Computed values

Compound, Symmetry, Case, Method, Calculated band gap [eV], experimental value
Ge2P3N, "P2_1, #4", -, HSE06, 0.0, -
Si7C, "P-4m2, #115", -, PBEsol, 0.0, -
In2GaAl2As5, "I-4m2, #119", -, DD-r²SCANH+SOC, 1.3, -
AuPd3In2, Amm2, -, HSE06, 0.0, -
SrMgZnGa2, "I-4m2, #119", at 2 GPa, PBEsol, 0.0, -
AuGaSe2, "C2/m, #12", -, WC, 0.0, -
RbKMgCl4, I4mm, -, DD-r²SCANH, 8.5, -
rock salt TaC, "Fm-3m, #225", "under biaxial strain of +1.6% in the (110) plane, other dimensions fixed", r2SCAN, 0.0, -
Ag2B2STe2Se, C2, -, TPSSh, 1.4, -
BaAg3In, "I4mm, #107", -, HSE06, 0.0, -
cotunnite HfO2, Pnma, -1% uniaxial strain along [010], HSE06, 4.9, unstrained HfO2 (amorphous): band gap = 5.7 eV (electron energy loss spectroscopy)
Cd2SO, "Cm, #8", -, HSE06, 1.3, -
WCoPt, "Imm2, #44", under uniaxial strain of +1% in the [010] direction, HSE06, 0.0, -
rock salt BaO, -, -, PBEsol, 1.8, band gap = 4.2 eV (single crystal)
BeZn5S3Te3, "P3m1, #156", -, sX-LDA, 1.0, -
InSb, -, at 2 GPa, HSE06, 0.6, "InSb (cubic, F-43m) at ambient pressure: band gap = 0.18 eV (300 K)"